Computed values

crystal  space group  functional  remark  energy of mixing ΔE_mix (reference states: Ba6ZrS8 and Ba6ZrSe8, both in space group Fm-3m) [meV/atom]
cubic Ba6ZrSe2S6  Fm-3m  HSE06  doubtful: it includes the strain energy of another functional's geometry  15.30